SnMoS2Se2 (space group Pm) was studied in r2SCAN+rVV10 (remark: without LO-TO splitting), where its ω_max(Γ) equals 364 cm^-1. InGa2Al3As4Sb2 (space group Cm) (+1.5% uniaxial strain along [100]) was studied in PBEsol (remark: without LO-TO splitting), where its ω_max(Γ) equals 347 cm^-1. AlZnRhIr (space group F-43m) (-2.4% isotropic strain within the (110) plane) was studied in SevenNet-l3i5 (machine-learned potential) (remark: without LO-TO splitting), where its ω_max(Γ) equals 314 cm^-1. Sc3Sb2S (space group Immm) (in the Sc3As2S lattice) was studied in r2SCAN (remark: without LO-TO splitting), where its ω_max(Γ) equals 352 cm^-1. HfSr2S4 (space group I4/mmm) was studied in PBEsol (remark: without LO-TO splitting), where its ω_max(Γ) equals 401 cm^-1. Within PBEsol, AlZnAu2La (space group I-4m2) (remark: without LO-TO splitting) is found to have an ω_max(Γ) of 247 cm^-1. Pb2Ba (space group P-3m1) was studied in r2SCAN (remark: without LO-TO splitting), where its ω_max(Γ) equals 106 cm^-1. In2AgNb (space group P4/mmm) was studied in PBEsol (remark: without LO-TO splitting), where its ω_max(Γ) equals 202 cm^-1.